Computed values

Calculations on Hf3Os4Ga2 in I4/mmm, no. 139 (reaction: uptake_O2) with the RPA on a reaction (on r²SCAN's orbitals) yield a RPA-calculated energy liberated on incorporation of O2 of 9.89 eV per molecule.